FeNi₂P (No. 82) was studied in r2SCAN (remark: the magnetic order is undecided), where its maximum local magnetic moment equals 2.73 μB, its magnetisation μ0M equals 0.74 T, its abs((N_↑ − N_↓)/(N_↑ + N_↓)) at EF equals 23 % and its energy by which FM order is favored over the best competing order equals 4 meV per magnetic atom. Within PBE, BaScGe (No. 129) is found to have a maximum local magnetic moment of 0.21 μB, a magnetisation μ0M of 0.07 T, an abs((N_↑ − N_↓)/(N_↑ + N_↓)) at EF of 4 % and an energy by which FM order is favored over the best competing order of 9 meV per magnetic atom. Within r2SCAN+U, Ba₂NiMnO₆ (No. 164) is found to have a maximum local magnetic moment of 2.56 μB, a magnetisation μ0M of 0.00 T and an energy by which FM order is favored over the best competing order of -1 meV per magnetic atom. Within r2SCAN, Gd5Ni3 (I4/mcm) is found to have a maximum local magnetic moment of 7.31 μB, a magnetisation μ0M of 2.46 T, an abs((N_↑ − N_↓)/(N_↑ + N_↓)) at EF of 45 % and an energy by which FM order is favored over the best competing order of 5 meV per magnetic atom. LaGdBr6 (R3) was studied in r2SCAN+rVV10 (remark: the magnetic order is undecided), where its maximum local magnetic moment equals 6.97 μB, its magnetisation μ0M equals 0.27 T and its energy by which FM order is favored over the best competing order equals 0.0 meV per magnetic atom. Within r2SCAN, NpGeAs (No. 11) is found to have a maximum local magnetic moment of 3.69 μB, a magnetisation μ0M of 0.66 T and an abs((N_↑ − N_↓)/(N_↑ + N_↓)) at EF of 62 %. ReMn₃Os₂ (No. 123) was studied in r2SCAN, where its maximum local magnetic moment equals 3.18 μB, its magnetisation μ0M equals 1.17 T, its abs((N_↑ − N_↓)/(N_↑ + N_↓)) at EF equals 80 % and its energy by which FM order is favored over the best competing order equals 48.1 meV per magnetic atom. Ca₂GdNbO₆ (No. 4) was studied in r2SCAN, where its maximum local magnetic moment equals 6.86 μB, its magnetisation μ0M equals 0.00 T and its energy by which FM order is favored over the best competing order equals -1 meV per magnetic atom. BaNiN (No. 131) was studied in r2SCAN+rVV10, where its maximum local magnetic moment equals 0.10 μB, its magnetisation μ0M equals 0.03 T and its abs((N_↑ − N_↓)/(N_↑ + N_↓)) at EF equals 7 %. RbGdO₂ (No. 166) was studied in r2SCAN, where its maximum local magnetic moment equals 6.87 μB, its magnetisation μ0M equals 0.00 T and its energy by which FM order is favored over the best competing order equals -4 meV per magnetic atom. Y₄Mg₄H (No. 123) was studied in r2SCAN, where its maximum local magnetic moment equals 0.11 μB, its magnetisation μ0M equals 0.00 T, its abs((N_↑ − N_↓)/(N_↑ + N_↓)) at EF equals 1 % and its energy by which FM order is favored over the best competing order equals 6.9 meV per magnetic atom. Rh₄Ir₂P (No. 123) was studied in r2SCAN (remark: the magnetic order is undecided), where its maximum local magnetic moment equals 0.34 μB, its magnetisation μ0M equals 0.12 T, its abs((N_↑ − N_↓)/(N_↑ + N_↓)) at EF equals 17 % and its energy by which FM order is favored over the best competing order equals 3 meV per magnetic atom.